First-principles data

bare Cu(111), reaction Hf(NMe2)4 → C8H23HfN4* + H* (by C-H scission; Hf(NMe2)4 = tetrakis(dimethylamido)hafnium) at a full inhibitor layer of pyridine (bound by pyridine → C5H4N* + ½ H2; 4.7 per nm²), 1.48 nm² cell by r2SCAN+rVV10 (remark: the inhibitors move aside, over an unknown barrier) → QTAIM charge of the reacting C atom at the transition state 0.57 e, QTAIM charge of the reacting H atom at the transition state -0.24 e
clean (0001) facet of Ru, reaction Ru(tmm)(CO)3 → C7H5O3Ru* + H* (by C-H scission; Ru(tmm)(CO)3 = tricarbonyl(trimethylenemethane)ruthenium), 1.01 nm² cell by r2SCAN+rVV10 → QTAIM charge of the reacting C atom at the transition state -0.31 e, QTAIM charge of the reacting H atom at the transition state -0.05 e
bare TiN(100), reaction IMe → C5H8N2* (in which its C bonds to the surface's N; IMe = 1,3-dimethylimidazol-2-ylidene), 1.16 nm² cell by r2SCAN+rVV10 → QTAIM charge of the reacting C atom at the transition state 0.40 e
SiO2(101) surface (α-cristobalite) bearing 4.9 OH/nm² as single silanols, reaction O-AlMe(OiPr)* + O → O-Al(OiPr)(CH2)* + OH (hydrogen abstraction by a radical; following O-H* + AlMe2(OiPr) → O-AlMe(OiPr)* + CH4; the grafted Al is bonded to one O and one OH of the surface), 1.63 nm² cell by r2SCAN+rVV10 → qB(reacting C, TS) -0.76 e, qB(reacting H, TS) 0.16 e, qB(reacting O, TS) -0.23 e